Relaxed structures from a DFT study of interstitial C at the 30° Shockley partial in Ge (Fd-3m)

They can include metastable forms and reference structures, such as a clean host or a free molecule. Learned potentials proposed many of the starting structures, and made any amorphous part.

The defect in the dipole's cell (CGe576, charge -2, net moment 0.2 μB), relaxed in r2SCAN:
577
Lattice="21.4749 -19.7064 0.976 20.3655 19.7064 -0.8394 0 0 16.0607" pbc="T T T"
Ge 12.512 9.422 -0.343
Ge 28.772 10.255 -0.265
Ge 17.225 6.145 -0.161
Ge 26.5 6.958 -0.171
Ge 26.474 9.409 -0.188
Ge 14.849 10.245 -0.22
Ge 14.867 12.718 -0.209
Ge 17.283 3.686 -0.086
Ge 24.256 3.683 -0.061
Ge 24.194 6.137 -0.124
Ge 19.547 6.96 -0.129
Ge 19.524 9.419 -0.15
Ge 21.844 10.236 -0.142
Ge 21.849 12.695 -0.119
Ge 17.211 13.522 -0.135
Ge 24.165 13.515 -0.142
Ge 17.267 15.984 -0.064
Ge 24.203 15.972 -0.079
Ge 21.953 2.859 -0.04
Ge 19.609 16.809 -0.033
Ge 19.756 -0.417 0.094
Ge 15.202 0.404 0.081
Ge 22.056 0.403 0.076
Ge 12.937 -0.431 0.164
Ge 12.972 -2.901 0.294
Ge 26.912 -2.866 0.269
Ge 29.31 -6.984 0.417
Ge 31.672 -3.683 0.438
Ge 33.604 -0.458 0.367
Ge 10.747 -6.3 0.467
Ge 31.634 -6.148 0.519
Ge 10.742 -3.894 0.463
Ge 8.41 -7.021 0.591
Ge 6.139 -2.893 0.703
Ge 34.01 -2.868 0.687
Ge 6.199 -0.409 0.873
Ge 3.941 0.427 0.969
Ge 41.273 -0.425 1.11
Ge 38.982 0.415 1.143
Ge 4.227 2.885 1.191
Ge 6.596 3.684 1.271
Ge 6.645 6.15 1.363
Ge 34.564 3.726 1.504
Ge 34.583 6.174 1.545
Ge 8.995 6.937 1.577
Ge 11.345 10.268 1.639
Ge 13.713 6.135 1.747
Ge 29.965 7.008 1.697
Ge 29.945 9.447 1.709
Ge 9.6 -0.651 1.797
Ge 11.438 2.808 1.755
Ge 32.25 2.996 1.82
Ge 13.757 3.669 1.84
Ge 27.675 6.148 1.825
Ge 16.04 6.961 1.829
Ge 16.026 9.426 1.799
Ge 25.315 10.227 1.827
Ge 25.314 12.677 1.845
Ge 18.465 2.862 1.945
Ge 25.433 2.862 1.946
Ge 27.729 3.692 1.891
Ge 20.716 6.136 1.888
Ge 23.03 6.954 1.882
Ge 23.004 9.409 1.862
Ge 18.356 10.241 1.853
Ge 18.368 12.703 1.874
Ge 20.696 13.52 1.896
Ge 25.575 0.405 2.034
Ge 20.777 3.68 1.954
Ge 20.745 15.98 1.965
Ge 23.07 16.806 1.952
Ge 16.293 -0.421 2.14
Ge 23.27 -0.419 2.069
Ge 30.205 -0.395 2.089
Ge 11.751 0.383 2.145
Ge 18.594 0.407 2.099
Ge 18.749 -16.817 2.186
Ge 21.073 -15.988 2.165
Ge 21.133 -13.529 2.244
Ge 21.076 -3.691 2.21
Ge 16.425 -2.876 2.229
Ge 23.39 -2.874 2.215
C 33.938 0.065 2.195
Ge 16.518 -12.694 2.305
Ge 23.46 -12.71 2.259
Ge 16.523 -10.243 2.334
Ge 23.48 -10.248 2.292
Ge 18.835 -9.422 2.291
Ge 25.81 -9.434 2.339
Ge 18.815 -6.967 2.28
Ge 25.804 -6.968 2.321
Ge 21.129 -6.148 2.267
Ge 14.132 -3.712 2.298
Ge 28.113 -3.676 2.316
Ge 14.175 -6.166 2.352
Ge 28.134 -6.146 2.399
Ge 9.582 -3.007 2.437
Ge 30.448 -2.84 2.381
Ge 30.491 -10.284 2.506
Ge 11.898 -9.461 2.465
Ge 11.884 -7.022 2.486
Ge 32.834 -6.954 2.563
Ge 7.255 -6.215 2.616
Ge 35.164 -6.103 2.744
Ge 7.277 -3.777 2.655
Ge 35.183 -3.611 2.774
Ge 7.574 0.376 2.796
Ge 32.24 0.729 2.791
Ge 37.559 -2.871 2.907
Ge 2.827 -0.428 2.971
Ge 0.542 0.416 3.023
Ge 37.701 -0.398 3.075
Ge 35.423 0.506 3.329
Ge 7.8 2.825 3.259
Ge 35.682 2.957 3.514
Ge 10.176 6.077 3.62
Ge 33.433 7.007 3.577
Ge 10.171 3.581 3.689
Ge 31.088 6.318 3.735
Ge 12.511 6.938 3.727
Ge 12.515 9.422 3.673
Ge 28.789 10.241 3.745
Ge 31.095 3.919 3.774
Ge 26.511 6.966 3.838
Ge 26.481 9.417 3.824
Ge 14.846 10.26 3.785
Ge 14.854 12.74 3.787
Ge 14.955 2.853 3.891
Ge 28.882 2.881 3.906
Ge 17.277 3.678 3.931
Ge 24.262 3.681 3.948
Ge 17.22 6.139 3.853
Ge 24.205 6.137 3.887
Ge 19.543 6.956 3.885
Ge 19.525 9.416 3.861
Ge 21.846 10.235 3.871
Ge 21.858 12.695 3.89
Ge 17.198 13.538 3.874
Ge 24.178 13.514 3.868
Ge 17.242 16.004 3.941
Ge 24.225 15.973 3.928
Ge 28.925 0.401 4.032
Ge 21.959 2.86 3.97
Ge 19.586 16.815 3.979
Ge 19.804 -0.415 4.094
Ge 26.654 -0.415 4.1
Ge 15.079 0.401 4.128
Ge 22.104 0.406 4.073
Ge 22.212 -16.819 4.159
Ge 17.63 -15.963 4.23
Ge 24.552 -15.989 4.183
Ge 17.6 -3.696 4.236
Ge 24.571 -3.695 4.246
Ge 19.903 -2.871 4.207
Ge 12.772 -0.458 4.24
Ge 17.67 -13.51 4.295
Ge 24.616 -13.528 4.268
Ge 19.984 -12.695 4.263
Ge 26.956 -12.717 4.336
Ge 19.995 -10.239 4.296
Ge 22.314 -9.424 4.297
Ge 15.348 -6.972 4.346
Ge 22.297 -6.966 4.285
Ge 24.618 -6.154 4.312
Ge 17.654 -6.149 4.29
Ge 12.975 -2.904 4.315
Ge 26.888 -2.866 4.284
Ge 13.07 -10.267 4.439
Ge 26.986 -10.247 4.36
Ge 15.368 -9.422 4.354
Ge 29.336 -6.948 4.436
Ge 29.324 -9.432 4.485
Ge 10.701 -6.171 4.489
Ge 31.673 -6.088 4.537
Ge 10.686 -3.709 4.494
Ge 31.687 -3.592 4.474
Ge 8.407 -7.02 4.604
Ge 6.184 -2.925 4.706
Ge 34.064 -2.809 4.84
Ge 6.401 -0.46 4.817
Ge 4.1 0.407 4.928
Ge 41.16 -0.414 5.121
Ge 38.848 0.422 5.158
Ge 4.252 2.876 5.191
Ge 32.243 0.714 5.261
Ge 6.612 3.678 5.265
Ge 34.399 -0.386 5.36
Ge 6.657 6.148 5.366
Ge 34.574 3.833 5.536
Ge 34.584 6.255 5.584
Ge 9.002 6.939 5.586
Ge 32.27 3.087 5.73
Ge 11.346 10.273 5.652
Ge 11.408 2.79 5.785
Ge 13.704 6.122 5.766
Ge 27.663 6.159 5.848
Ge 16.034 6.955 5.839
Ge 29.945 7.044 5.775
Ge 16.025 9.424 5.802
Ge 29.937 9.474 5.758
Ge 25.315 10.223 5.842
Ge 13.741 3.65 5.86
Ge 27.708 3.703 5.9
Ge 20.72 6.135 5.899
Ge 23.033 6.953 5.892
Ge 23.004 9.407 5.874
Ge 18.356 10.239 5.86
Ge 18.372 12.703 5.874
Ge 25.31 12.672 5.865
Ge 20.701 13.521 5.901
Ge 30.192 -0.364 6.033
Ge 18.471 2.86 5.955
Ge 25.417 2.867 5.972
Ge 20.782 3.679 5.965
Ge 20.754 15.981 5.962
Ge 23.081 16.809 5.951
Ge 16.331 -0.422 6.105
Ge 23.231 -0.417 6.12
Ge 18.622 0.407 6.08
Ge 25.52 0.411 6.102
Ge 18.74 -16.818 6.211
Ge 21.069 -15.989 6.185
Ge 21.072 -3.689 6.229
Ge 16.431 -2.877 6.236
Ge 23.383 -2.872 6.234
Ge 21.127 -13.528 6.261
Ge 16.532 -12.67 6.323
Ge 23.455 -12.705 6.276
Ge 23.48 -10.243 6.307
Ge 18.84 -9.412 6.31
Ge 18.815 -6.96 6.302
Ge 25.807 -6.962 6.335
Ge 21.127 -6.145 6.287
Ge 14.139 -3.714 6.319
Ge 28.104 -3.663 6.332
Ge 11.585 0.358 6.267
Ge 16.53 -10.224 6.353
Ge 25.811 -9.428 6.357
Ge 11.888 -7.024 6.448
Ge 14.181 -6.167 6.36
Ge 28.138 -6.134 6.413
Ge 30.434 -2.804 6.41
Ge 30.495 -10.281 6.519
Ge 11.897 -9.46 6.452
Ge 32.838 -6.947 6.584
Ge 7.249 -6.223 6.637
Ge 9.552 -2.999 6.585
Ge 7.256 -3.787 6.702
Ge 35.182 -6.147 6.781
Ge 35.217 -3.673 6.855
Ge 2.878 -0.421 6.905
Ge 7.399 0.413 6.914
Ge 37.579 -2.877 6.95
Ge 0.584 0.417 6.961
Ge 37.747 -0.407 7.21
Ge 9.536 -0.647 7.257
Ge 7.765 2.847 7.29
Ge 35.457 0.464 7.388
Ge 35.657 2.93 7.502
Ge 10.168 6.081 7.638
Ge 33.421 7.044 7.612
Ge 10.153 3.589 7.71
Ge 12.507 6.937 7.741
Ge 12.517 9.42 7.685
Ge 31.134 3.773 7.785
Ge 31.12 6.218 7.751
Ge 26.472 9.414 7.844
Ge 14.856 10.236 7.801
Ge 28.769 10.265 7.772
Ge 14.882 12.706 7.809
Ge 14.971 2.851 7.902
Ge 28.864 2.904 7.915
Ge 17.286 3.683 7.94
Ge 17.229 6.14 7.861
Ge 24.191 6.139 7.907
Ge 19.55 6.958 7.897
Ge 26.496 6.963 7.86
Ge 19.527 9.417 7.872
Ge 21.847 10.234 7.883
Ge 21.852 12.693 7.903
Ge 17.222 13.519 7.887
Ge 24.168 13.513 7.883
Ge 24.205 15.971 7.943
Ge 29.028 0.452 8.031
Ge 21.948 2.86 7.991
Ge 24.25 3.685 7.971
Ge 17.283 15.981 7.957
Ge 19.624 16.808 7.991
Ge 19.754 -0.415 8.126
Ge 26.738 -0.407 8.1
Ge 15.206 0.403 8.111
Ge 22.052 0.405 8.108
Ge 22.229 -16.82 8.164
Ge 17.615 -15.977 8.248
Ge 24.567 -15.993 8.185
Ge 19.894 -2.87 8.226
Ge 12.94 -0.431 8.195
Ge 17.661 -13.519 8.315
Ge 24.623 -13.531 8.274
Ge 19.979 -12.701 8.281
Ge 26.964 -12.725 8.344
Ge 19.995 -10.243 8.311
Ge 22.315 -9.424 8.313
Ge 22.301 -6.965 8.3
Ge 17.643 -6.145 8.309
Ge 24.623 -6.149 8.327
Ge 17.591 -3.69 8.254
Ge 24.57 -3.688 8.261
Ge 12.973 -2.901 8.324
Ge 26.891 -2.862 8.303
Ge 26.988 -10.252 8.373
Ge 15.362 -9.42 8.374
Ge 15.337 -6.972 8.367
Ge 13.047 -10.223 8.467
Ge 29.325 -9.433 8.498
Ge 29.331 -6.949 8.451
Ge 10.749 -6.301 8.498
Ge 10.743 -3.894 8.494
Ge 31.671 -3.593 8.495
Ge 8.409 -7.014 8.624
Ge 31.666 -6.09 8.553
Ge 6.141 -2.896 8.727
Ge 34.045 -2.828 8.873
Ge 6.203 -0.411 8.886
Ge 3.947 0.428 8.975
Ge 41.315 -0.427 9.113
Ge 39.039 0.418 9.159
Ge 4.23 2.885 9.216
Ge 34.248 -0.375 9.346
Ge 6.598 3.684 9.298
Ge 6.647 6.151 9.391
Ge 34.563 3.784 9.55
Ge 34.581 6.22 9.587
Ge 8.997 6.937 9.605
Ge 11.348 10.266 9.664
Ge 9.597 -0.651 9.824
Ge 11.438 2.806 9.784
Ge 32.261 3.015 9.798
Ge 13.714 6.129 9.774
Ge 29.947 7.038 9.754
Ge 16.036 9.408 9.817
Ge 29.937 9.47 9.756
Ge 13.757 3.665 9.868
Ge 27.712 3.705 9.929
Ge 20.715 6.138 9.919
Ge 27.664 6.16 9.863
Ge 16.045 6.948 9.852
Ge 23.029 6.956 9.914
Ge 23.002 9.411 9.893
Ge 18.362 10.232 9.876
Ge 25.314 10.229 9.859
Ge 18.38 12.692 9.896
Ge 25.311 12.68 9.876
Ge 20.705 13.514 9.922
Ge 18.464 2.864 9.977
Ge 25.421 2.868 9.983
Ge 20.776 3.681 9.986
Ge 20.759 15.973 9.99
Ge 23.081 16.804 9.977
Ge 23.252 -0.417 10.113
Ge 30.098 -0.384 10.093
Ge 18.596 0.409 10.133
Ge 25.546 0.411 10.088
Ge 18.77 -16.817 10.216
Ge 21.089 -15.986 10.192
Ge 21.072 -3.69 10.243
Ge 23.384 -2.872 10.25
Ge 16.295 -0.419 10.174
Ge 11.749 0.382 10.174
Ge 21.139 -13.527 10.273
Ge 16.525 -12.683 10.342
Ge 23.464 -12.709 10.288
Ge 23.482 -10.247 10.321
Ge 18.837 -9.418 10.323
Ge 18.815 -6.964 10.312
Ge 21.128 -6.146 10.299
Ge 14.132 -3.708 10.33
Ge 16.426 -2.874 10.262
Ge 16.526 -10.234 10.368
Ge 25.811 -9.433 10.37
Ge 25.803 -6.968 10.351
Ge 14.175 -6.161 10.385
Ge 28.131 -6.144 10.432
Ge 28.092 -3.677 10.35
Ge 30.412 -2.817 10.434
Ge 32.254 0.652 10.41
Ge 30.494 -10.283 10.534
Ge 11.893 -9.448 10.508
Ge 11.882 -7.012 10.523
Ge 9.581 -3.007 10.467
Ge 32.846 -6.954 10.592
Ge 7.252 -6.212 10.65
Ge 7.274 -3.774 10.686
Ge 35.198 -6.17 10.781
Ge 7.565 0.374 10.822
Ge 35.248 -3.703 10.85
Ge 37.616 -2.898 10.949
Ge 2.86 -0.43 10.982
Ge 0.589 0.416 11.03
Ge 37.918 -0.438 11.146
Ge 35.667 0.405 11.198
Ge 7.797 2.822 11.288
Ge 35.704 2.88 11.484
Ge 10.174 6.072 11.648
Ge 33.432 7.009 11.623
Ge 10.169 3.577 11.717
Ge 12.516 9.41 11.699
Ge 31.113 3.876 11.785
Ge 31.096 6.286 11.757
Ge 12.51 6.929 11.753
Ge 14.858 10.217 11.809
Ge 28.784 10.248 11.791
Ge 14.884 12.679 11.815
Ge 14.954 2.854 11.923
Ge 28.882 2.883 11.928
Ge 17.219 6.14 11.886
Ge 24.201 6.14 11.923
Ge 19.542 6.957 11.917
Ge 26.505 6.97 11.877
Ge 19.524 9.417 11.894
Ge 26.476 9.421 11.86
Ge 21.845 10.236 11.903
Ge 21.858 12.695 11.924
Ge 17.218 13.507 11.903
Ge 24.177 13.515 11.901
Ge 21.956 2.862 12.006
Ge 17.276 3.679 11.964
Ge 24.259 3.684 11.987
Ge 17.278 15.966 11.979
Ge 24.224 15.975 11.961
Ge 19.614 16.804 12.01
Ge 19.802 -0.413 12.133
Ge 26.666 -0.413 12.136
Ge 22.101 0.408 12.12
Ge 28.94 0.412 12.093
Ge 22.224 -16.819 12.188
Ge 24.559 -15.989 12.212
Ge 19.902 -2.869 12.241
Ge 15.077 0.402 12.16
Ge 17.638 -15.984 12.253
Ge 17.671 -13.526 12.325
Ge 24.62 -13.528 12.298
Ge 19.985 -12.703 12.292
Ge 19.994 -10.245 12.325
Ge 22.313 -9.427 12.327
Ge 22.295 -6.969 12.315
Ge 24.617 -6.155 12.342
Ge 17.653 -6.149 12.322
Ge 17.599 -3.695 12.268
Ge 24.567 -3.695 12.278
Ge 12.973 -2.902 12.348
Ge 26.882 -2.865 12.321
Ge 12.769 -0.456 12.272
Ge 26.959 -12.717 12.365
Ge 26.988 -10.247 12.39
Ge 15.367 -9.421 12.387
Ge 15.347 -6.972 12.379
Ge 13.069 -10.266 12.478
Ge 29.327 -9.434 12.513
Ge 29.34 -6.95 12.463
Ge 10.697 -6.166 12.526
Ge 10.683 -3.704 12.527
Ge 31.704 -3.597 12.494
Ge 8.403 -7.013 12.644
Ge 31.679 -6.093 12.56
Ge 6.183 -2.923 12.739
Ge 34.104 -2.848 12.848
Ge 6.398 -0.458 12.852
Ge 4.095 0.405 12.965
Ge 32.388 0.605 12.981
Ge 41.277 -0.431 13.147
Ge 34.571 -0.421 13.176
Ge 39.012 0.409 13.196
Ge 4.25 2.874 13.225
Ge 6.61 3.674 13.296
Ge 6.654 6.143 13.396
Ge 34.604 3.747 13.541
Ge 34.597 6.19 13.596
Ge 9 6.931 13.615
Ge 32.311 2.956 13.682
Ge 11.345 10.258 13.675
Ge 11.405 2.791 13.816
Ge 13.701 6.122 13.798
Ge 29.96 7.01 13.804
Ge 16.025 9.42 13.845
Ge 29.944 9.45 13.788
Ge 13.738 3.651 13.891
Ge 27.719 3.698 13.93
Ge 20.717 6.138 13.933
Ge 27.667 6.153 13.88
Ge 16.033 6.953 13.876
Ge 23.029 6.955 13.927
Ge 23 9.409 13.908
Ge 18.356 10.234 13.897
Ge 25.311 10.225 13.877
Ge 18.374 12.696 13.918
Ge 25.306 12.675 13.9
Ge 20.702 13.518 13.939
Ge 30.339 -0.379 14.006
Ge 18.469 2.863 13.99
Ge 25.427 2.863 14.003
Ge 20.779 3.682 14
Ge 20.757 15.978 14.006
Ge 23.083 16.809 13.989
Ge 16.327 -0.422 14.138
Ge 18.617 0.409 14.115
Ge 25.55 0.408 14.148
Ge 18.758 -16.825 14.241
Ge 21.077 -15.988 14.213
Ge 23.251 -0.417 14.159
Ge 21.133 -13.528 14.291
Ge 16.53 -12.689 14.35
Ge 23.458 -12.705 14.306
Ge 23.481 -10.244 14.337
Ge 18.838 -9.42 14.34
Ge 18.814 -6.965 14.332
Ge 21.127 -6.147 14.318
Ge 21.074 -3.691 14.261
Ge 16.429 -2.877 14.267
Ge 23.386 -2.873 14.268
Ge 11.579 0.359 14.299
Ge 16.527 -10.239 14.381
Ge 25.811 -9.43 14.386
Ge 25.809 -6.964 14.363
Ge 14.179 -6.168 14.392
Ge 28.14 -6.14 14.44
Ge 14.137 -3.715 14.35
Ge 28.118 -3.666 14.354
Ge 30.456 -2.827 14.438
Ge 30.492 -10.291 14.548
Ge 11.897 -9.463 14.487
Ge 11.886 -7.026 14.481
Ge 32.835 -6.968 14.609
Ge 9.548 -2.996 14.619
Ge 7.244 -6.217 14.673
Ge 7.253 -3.782 14.737
Ge 35.195 -6.206 14.781
Ge 35.238 -3.761 14.839
Ge 37.593 -2.913 14.962
Ge 2.888 -0.423 14.96
Ge 0.596 0.411 15.027
Ge 7.391 0.413 14.954
Ge 37.863 -0.45 15.169
Ge 9.53 -0.644 15.293
Ge 35.593 0.337 15.279
Ge 7.763 2.846 15.323
Ge 35.67 2.817 15.509
Ge 33.437 7.004 15.626
Ge 10.152 3.589 15.742
Ge 10.166 6.081 15.67
Ge 31.178 3.671 15.786
Ge 31.15 6.142 15.76
Ge 12.504 6.939 15.773
Ge 14.969 2.853 15.934
Ge 28.885 2.882 15.935
Ge 29.159 0.44 16.043
Ge 26.828 -0.409 16.123
Ge 22.224 -16.823 16.2
Ge 24.562 -15.997 16.219
Ge 17.597 -15.996 16.27
Ge 17.66 -13.536 16.341
Ge 24.618 -13.537 16.307
Ge 19.976 -12.708 16.309
Ge 19.995 -10.248 16.341
Ge 22.315 -9.426 16.343
Ge 22.304 -6.966 16.329
Ge 17.641 -6.15 16.338
Ge 17.591 -3.694 16.284
Ge 24.584 -3.686 16.29
Ge 19.894 -2.872 16.256
Ge 26.957 -12.736 16.375
Ge 26.978 -10.267 16.403
Ge 15.361 -9.43 16.401
Ge 15.336 -6.98 16.395
Ge 24.628 -6.148 16.356
Ge 13.052 -10.253 16.488
Ge 29.31 -9.458 16.527
